First-principles data

Sc₄Pd₂In₅ (P2/m) / r2SCAN / shear modulus 38 GPa / Young's modulus 99 GPa
CaAl2Se4 (Cccm) / r2SCAN+U ΔSCF, scaled to measurement / estimated energy of Ce³⁺'s lowest 4f-5d absorption 3.02 eV